Computed values

With PBE0-D3(BJ)//ωB97X-D3(BJ), we obtain for the electron-induced dipolar dissociation of gaseous ZrO(OH) into O⁻ and Zr(OH)⁺ (remark: not checked against measurements) a thermodynamic threshold (T = 0 K) of 12.35 eV.

Calculations on bis(cyclopentadienyl)dimethylhafnium adsorbed on a full inhibitor layer of (dimethylamino)trimethylsilane (bound by SiMe3(NMe2) → SiC5H14N* + ½ H2; 2.0 per nm²) on clean W(110) (1.48 nm² of surface per supercell) with transition-state theory on optB88-vdW//r²SCAN+rVV10 (remark: not checked against measurements; with estimated vibrations) yield an Arrhenius desorption activation energy of the intact molecule at 250 °C of 0.70 eV, a log10 of the rate coefficient for molecular desorption in s⁻¹ at 150 °C of 9.4, a log10 of the rate coefficient for molecular desorption in s⁻¹ at 250 °C of 11.0 and a log10 of the rate coefficient for molecular desorption in s⁻¹ at 350 °C of 12.1.

With r²SCAN ΔSCF on r²SCAN+rVV10 geometries, we obtain for a Cl atom (bonded to Al) of intact adsorbed AlCl3 on clean (100)-oriented MgO surface (0.71 nm⁻² coverage) (remark: its lab check passed, but had no case like this) a Cl 2p3/2 BE (vs. E_vac of the adsorbate-free surface, one-point calibration to experiment) of 203.78 eV.

Calculations on a pair of neutral Mn and Ir atoms in vacuum (lowest-energy state found, separate α and β spatial orbitals) with scalar-relativistic ωB97M-V (remark: unlike r2SCAN's) yield a number of unpaired electrons (n_α − n_β) at r = 1.1 Å of 2.

With PBE0-D3(BJ), we obtain for the gas-phase reaction CrO2Cl2 + H2O → CrO2Cl(OH) + HCl a magnitude of the imaginary vibrational frequency at the first-order saddle point of 732 cm^-1, an internuclear distance of the partially broken O-H bond in the activated complex of 1.193 Å, an internuclear distance of the partially broken Cr-Cl bond in the activated complex of 2.786 Å, a length of the incipient Cl-H bond at the first-order saddle point of 1.534 Å and a length of the incipient Cr-O bond at the first-order saddle point of 1.883 Å.

Calculations on the planar-constrained layered hexagonal phase of AlN with indium occupying entire c-axis columns at a cation fraction of 8.33% (unstrained Al44In4N48 supercell) with HSE06 on r²SCAN+rVV10 geometries (remark: not checked against measurements) yield a highest occupied level relative to that of the wurtzite phase, aligned at the anions of 1.24 eV and a conduction-band offset relative to the wurtzite phase, aligned at the anions of 0.34 eV.

With HSE06, we obtain for a near-interface P–H complex (P on the Si site) in SiO2/Si(001) (located in Si, interface 1 at a distance of 3.7 Å) (remark: one site in one model; shallow levels aren't counted) a preferred charge state for a Fermi level at the Si valence-band edge of 2 e and a stable charge state at the Si CBM of 0.00 e.

With r²SCAN-D4//ωB97X-D3(BJ), we obtain for the gas-phase dissociative ionization e⁻ + GaH2(SMe) → GaH(SMe)⁺ + H + 2 e⁻ (remark: not checked against measurements) a thermodynamic threshold (T = 0 K) of 10.23 eV.

With harmonic transition-state theory on optB88-vdW//rev-vdW-DF2, we obtain for *NHN → *NH + *N over Ir(211) (remark: the same calculation in rev-vdW-DF2 missed its lab check on barriers) a log10 k_f(200 °C) in s⁻¹ of 5.5, a log10 k_f(300 °C) in s⁻¹ of 6.7, a log10 k_f(400 °C) in s⁻¹ of 7.5 and a log10 of the reverse rate constant in s⁻¹ at 300 °C, per site at unit coverages of -3.5.

Calculations on a S substitutional on C in 3C-SiC (F-43m) (defect charge +2, concentration 1e20 cm⁻³, carrier-phonon scattering not included) with HSE06 (partly with r²SCAN force constants) + T-matrix and Boltzmann transport (remark: the same calculation in r2SCAN missed its lab check on dopants that give free carriers; the defect's scattering is probably a little low) yield a mean phonon-defect scattering rate at 2 THz (force-constant perturbation only) of 0.028 ns⁻¹, a mean phonon-defect scattering rate at 3 THz (force-constant perturbation only) of 0.17 ns⁻¹, a mean phonon-defect scattering rate at 4 THz (force-constant perturbation only) of 0.70 ns⁻¹, a mean phonon-defect scattering rate at 6 THz (force-constant perturbation only) of 6.7 ns⁻¹, a mean phonon-defect scattering rate at 8 THz (force-constant perturbation only) of 67 ns⁻¹ and a mean phonon-defect scattering rate at 12 THz (force-constant perturbation only) of 52 ns⁻¹.

Calculations on the reaction O-H* + Hf(OtBu)4 → O-Hf(OtBu)3* + tBuOH (Hf(OtBu)4 = tetrakis(tert-butoxo)hafnium) at a full inhibitor layer of butylphosphonic acid (bound by BuPO3H2 + OH* → PC4H10O3* + H2O; 3.3 per nm²) on amorphous HfO2 with 6.7 OH/nm² (1.19 nm² of surface per supercell) with HSE06-D3(BJ)//r²SCAN+rVV10 (remark: not checked against measurements; crowded by its periodic images; from a constrained structure, not a true saddle; one patch of a glass that a learned potential made; other bonds change too) yield an energy barrier with respect to the adsorbed state of 7.38 eV.

Calculations on subsurface interstitial N under the Pt(111) surface (the most weakly bound atom of an adsorbed layer of 4.2 N atoms/nm² (2 per cell), with the others left on the surface, most stable site 2.15 to 4.3 Å deep) with rev-vdW-DF2 yield a N height above the topmost atoms of the clean surface of -2.80 Å, a shortest N–Pt distance of 1.92 Å, a nearest-neighbor N–N distance between this atom and the rest of the layer of 4.07 Å and a Bader net atomic charge Q(N) of -0.63 e.

With harmonic transition-state theory on r²SCAN+rVV10//rev-vdW-DF2, we obtain for *SiHF3 → *SiF3 + *H over Mo(321) (remark: the same calculation in rev-vdW-DF2 missed its lab check on barriers; the path may rise further; it probably has a faster way to split; only an estimate, as no saddle converged) a log10 k_f(200 °C) in s⁻¹ of 10.7, a log10 k_f(300 °C) in s⁻¹ of 11.0, a log10 k_f(400 °C) in s⁻¹ of 11.1, a log10 of the reverse rate constant in s⁻¹ at 300 °C, per site at unit coverages of -6.0 and a log10 γ at 300 °C, γ = reaction probability per gas-surface collision of -0.3.

With r²SCAN+rVV10 on rescaled rev-vdW-DF2 geometries, we obtain for the NbSi2(10-12) slab with one Sb atom substituted at the Nb site 0.7 Å below its Si-terminated surface (Sb moves off-site on relaxation) (remark: the same calculation in rev-vdW-DF2 missed its lab check on pure metals) a Sb-on-Nb defect formation energy E_f (chemical potentials: gas-phase SbH3 − 3/2 H2 for Sb, elemental solid for Nb) of 0.12 eV.

Calculations on Ir3 adsorbed on clean wurtzite ZnO(10-10) (most stable configuration found, no reaction with the surface) with r²SCAN+rVV10 (remark: this method missed its lab check; a much lower form may have been missed; rests on an intact structure that is metastable against reacting with the surface; the flat form isn't level) yield a cluster binding energy per atom vs. separated adatoms on the surface (positive = bound) of 1.85 eV, a detachment energy of one atom to an isolated adatom of 2.92 eV, a per-atom energy with the bulk metal as zero of 2.97 eV and a per-atom atomization energy of the supported cluster, to free atoms and the bare surface of 4.61 eV.

With PBEsol, we obtain for wurtzite GaN doped with 50% Er on the cation sites (zero stress, one Ga24Er24N48 special quasirandom structure (SQS)) (remark: the same calculation in HSE06 missed its lab check; 4f levels left out) a theoretical energy gap (counting any defect levels) of 1.8 eV.

With rev-vdW-DF2, we obtain for substitutional rhenium on the molybdenum sublattice of an unsupported 2H-MoS2 monolayer at 2% tensile biaxial strain (remark: depends on the cell's size; not checked against measurements) an E_form (neutral, hcp Re and bcc Mo references) of 1.76 eV.

Calculations on a single Ni adatom on Ru(0001), with a full layer of H in fcc hollows with r²SCAN+rVV10 yield a nearest-neighbor H distance at the saddle point of the minimum-barrier hop of 1.54 Å, an adatom z coordinate at the saddle point of the easiest hop, with the clean surface's topmost atom at z = 0 of 0.94 Å, a Bader charge at the saddle point for the most favorable hop of 0.30 e and an unsigned Hirshfeld spin moment of the adatom in the transition state for the easiest hop of 0.65 μ_B.

Calculations on a vacancy in diamond-cubic Ge (Fd-3m) (at the measured lattice, charge -1, spin 1/2, about Cs symmetry, nucleus: Ge with 4 Ge at 2.45 to 2.47 Å, 4.2 Å from the atom with the most spin, mean of 2 alike) with DD-PBE0 on HSE06 geometries (remark: probably depends on the cell's size; sensitive to the k-mesh; rough, as it's sensitive to the k-mesh; the isotropic part lacks core polarization) yield a ⁷³Ge isotropic HF parameter a of -5.79 MHz and a ⁷³Ge axial hyperfine parameter b (defined by A∥ = a + 2b) of -2.08 MHz.

With HSE06-D3(BJ)//r²SCAN+rVV10 with a ωB97M-V cluster correction, we obtain for the etch step (*O)SiF3 + PF5(g) → *OPF4 + SiF4(g) (PF5 breaking the last Si-O back bond; once the site has reacted with 1 HF) on α-quartz SiO2(0001) slab at a geminal hydroxyl coverage of 9.7 OH/nm² (simulation box with 1.44 nm² in-plane area) (remark: not checked against measurements) an energy of adsorption before reaction (negative = favourable) of -0.26 eV.

Calculations on the reaction Si-H + HBr → Si-Br + H2 of one molecule with one Si-H bond in hydrogenated amorphous silicon carbonitride (SiCN:H) with 39% H (modelled as Si36N22C28H54) (at one 1.5 Å bond picked as typical, with the attacked Si bonded to 1 H, 1 N and 2 C, and the leaving H to 1 Si, at the transition state) with r²SCAN+rVV10 (remark: the glass is a bond-switching model) yield a ν_imag (rest of the glass frozen) of 129 cm^-1, a distance between the attacked Si and the leaving H of 2.79 Å, a distance between the attacked Si and the Br of the molecule of 4.54 Å, a separation between the incoming molecule's Br and the transferred H of 2.50 Å and a distance between the leaving H and the transferred H of 0.76 Å.

With r²SCAN+rVV10, we obtain for wurtzite AlN doped with 33.3% In on the cation sites (zero stress, one Al32In16N48 special quasirandom structure (SQS)) (remark: the same calculation in HSE06 missed its lab check) a theoretical energy gap (counting any defect levels) of 2.5 eV.

With LAK, we obtain for O_i in a TaN(001)/a-SiO2/TaN(001) stack with 4.0 extra O atoms/nm² (8.3 Å from the electrode's outer plane at interface 1, in the amorphous SiO2, 8.0×10¹³ per cm²) (remark: one site in one model; the defect moves or rebonds away from this site; includes a wider rearrangement of the stack; a lone defect's would differ; only one void was searched; not checked against measurements) a defect formation energy, E_F set by the metal electrode, μ from the total energy of the O2 molecule of -3.61 eV.

With r²SCAN, we obtain for an extra Ag atom in amorphous Ti37Al27C36 (relaxed from the largest voids, mean over sites) (remark: a learned potential made the glass) a magnetic moment of Ag at the easiest hop's saddle of 0.0 μ_B and a distance from Ag to its nearest atom at the easiest hop's saddle of 2.35 Å.

Calculations on disorder due to antisite defects in Re2Al (I4/mmm) (chemical long-range order -0.01 on a scale from 0 for random to 1 for ordered) with PBEsol (remark: a cell changed shape, which a film might not allow) yield an RMS atomic displacement from lattice sites of 0.15 Å and a largest principal strain against the perfect crystal at equal volume (in any cell, uncertain by up to 2 points) of 5.3 %.

With PBE0-D3(BJ)//ωB97X-D3(BJ), we obtain for the dissociative attachment process e + RuS3 → S + RuS2⁻ in the gas phase (remark: not checked against measurements; the double hybrid and the other functionals disagree; a ground state's spin is unsure) a thermodynamic threshold (T = 0 K) of 1.17 eV.

Calculations on a C atom (in C4H10Ga; bonded to 3 H and C; one of 2 alike) of reacted GaEt3 (split into C4H10Ga (on O) and C2H5 (on Ga)) on bare amorphous InGaZnO4 (coverage 0.86 per nm²) with r²SCAN ΔSCF on r²SCAN+rVV10 geometries (remark: its lab check passed, but had no case like this; one small patch, and a learned potential made the glass; other products may be lower) yield a C 1s BE (vs. E_vac of the adsorbate-free surface, one-point calibration to experiment) of 289.87 eV.

With binary-encounter-Bethe (BEB) theory on Hartree-Fock orbitals with an ωB97M-V threshold, we obtain for gaseous W(tBu)Cl5 (name: (tert-butyl)pentachlorotungsten) (remark: not checked against measurements; Hartree-Fock's electronic state may differ from DFT's) a total ionisation cross section σ_ion for 10 eV electrons of 0.0706 Å², a total ionisation cross section σ_ion for 12 eV electrons of 0.443 Å², a total ionisation cross section σ_ion for 15 eV electrons of 2.85 Å², a total ionisation cross section σ_ion for 20 eV electrons of 9.57 Å², a total ionisation cross section σ_ion for 30 eV electrons of 19.3 Å² and a total ionisation cross section σ_ion for 50 eV electrons of 27.4 Å².

With rev-vdW-DF2 on r²SCAN+rVV10 geometries, we obtain for the reaction Si-O + H2S → Si-SH + H-O of one molecule with one Si-O bond in organosilicate glass (SiCOH) with two methyl groups to three Si (modelled as Si27C18O45H54) (at one 1.63 Å bond picked as typical, with the attacked Si bonded to 3 O and 1 C, and the leaving O to 2 Si at an angle of 148° to the bond) (remark: the same calculation in r2SCAN+rVV10 missed its lab check on reaction energies; the glass is a bond-switching model) a net reaction energy E_rxn (reference: molecule in vacuum and empty glass matrix, negative values favorable) of 0.76 eV.

Calculations on LiBaGe2 (Pnma) (r2SCAN structure, axes b < a < c) with HSE06 + Boltzmann transport with a constant mean free path (remark: the same calculation in r2SCAN missed its lab check; the mean Hall coefficient's sign depends on the scattering that is assumed; so anisotropic that a polycrystal's value can lie far from the mean) yield a low-field Hall coefficient R_0 for H ∥ a at T = 295 K of -4.78 ×10⁻¹⁰ m³/C, an initial slope dρ_H/dB of the ordinary Hall resistivity for B ∥ b at 295 K (negative if electron-like) of -7.79 ×10⁻¹⁰ m³/C, an ordinary part of the weak-field Hall coefficient at 295 K for H//c (R_H < 0 if electron-like) of -0.212 ×10⁻¹⁰ m³/C and a low-field ordinary Hall constant at 295 K, averaged over field directions (positive if hole-like) of -4.26 ×10⁻¹⁰ m³/C.

With DD-RSH-CAM, we obtain for a Hf substitutional on Mo in 2H-MoSe2 (remark: a lower state may be missing) a highest stable charge state of 0.00 e.

Calculations on the gas-phase ion-pair formation e⁻ + tBu-amd → CH3C(N)NC(CH3)3⁻ + tBu⁺ + e⁻ (parent molecule: the neutral radical of the N,N'-di-tert-butylacetamidinato ligand) with ωB97M-V//ωB97X-D3(BJ) (remark: not checked against measurements) yield a thermodynamic threshold (T = 0 K) of 7.53 eV.